reaction Mo(N(CH3)2)4* + O* → Mo(CH3NCH2)(N(CH3)2)3* + OH* on Mo(110) precovered with 9.1 O per nm², surface cell area 1.75 nm²; rev-vdW-DF2 (remark: this method missed its lab check on clean surfaces' barriers; the clean surface's cell may differ in width); energy of the transition state less that on the clean surface, both relative to the gas: 1.02 eV
reaction RhCp(CO)2* → Rh(CO)2* + (Cp)* on Rh(111) precovered with 10.2 O per nm², surface cell area 1.57 nm²; optB88-vdW//rev-vdW-DF2 (remark: the same calculation in rev-vdW-DF2 missed its lab check on clean surfaces' barriers; the barrier may be far too high, as the path may not begin at the reactant's lowest pose; DFT didn't follow the whole path; the clean surface's value is doubtful; it binds differently on the clean surface); energy of the transition state less that on the clean surface, both relative to the gas: 3.14 eV
reaction Ru(chd)(CO)3* → Ru(cyclo[CH2CHCHCHCHCH])(CO)3* + H* on Ru(0001) precovered with 10.1 O per nm², 1.59 nm² cell, chd: 1,3-cyclohexadiene; r2SCAN+rVV10//rev-vdW-DF2 (remark: the same calculation in rev-vdW-DF2 missed its lab check on clean surfaces' barriers; the clean surface's cell may differ in width; it binds differently on the clean surface); energy of the transition state less that on the clean surface, both relative to the gas: 3.38 eV
formation of 2 H* from surface-bound H2 on the (111) facet of Ir with CH2CHCH2 already adsorbed at an areal density of 1.9 nm⁻², surface cell area 1.03 nm²; rev-vdW-DF2 (remark: this method missed its lab check on clean surfaces' barriers; the saddle is mainly another motion than the bond's breaking; the clean surface's value is doubtful); energy of the transition state less that on the clean surface, both relative to the gas: 0.05 eV
the reaction AlH3(N(CH3)3)* → AlH2(N(CH3)3)* + H* on Al/Ni-terminated NiAl(110) precovered with 1.2 acac per nm², 1.64 nm² cell, acac: acetylacetonate; rev-vdW-DF2 (remark: this method missed its lab check on clean surfaces' barriers; the clean surface's cell may differ in width); energy of the transition state less that on the clean surface, both relative to the gas: 0.02 eV